AgAlSiTe4 (No. 82) / GGA-PBEsol / theoretical lowest direct band-gap energy E_dir 1.545 eV